compound	symmetry	case	functional	remark	result
orthorhombic Sr2Sn intermetallic	Pnma, no. 62	antimony on the tin site (Sb_Sn)	HSE06	-	(+1/0) CTL above the VBM 0.59 eV; donor ionization energy (+1/0) 0.00 eV
orthorhombic strontium zinc oxide Sr2ZnO3	Pnma, no. 62	strontium antisite on the zinc site (Sr_Zn), growth conditions giving the lowest defect formation energy	r2SCAN with HSE06 band edges	-	E_form at the VBM (q = +1) 1.29 eV; E_form at the VBM (q = 0) 1.88 eV
farringtonite-type MgCo2P2O8(010)	-	terminated by a half layer of Mg, with O beneath	r2SCAN+U	-	outward relaxation of surface Mg atoms relative to the slab center -0.71 Å
monoclinic Ga2O3	-	carbon–calcium complex (C_O–Ca_Ga)	HSE06	the host may rearrange around C_O–Ca_Ga(+3); C_O–Ca_Ga(+3) may not be converged; shallow levels aren't counted	highest thermodynamically stable charge state 3 e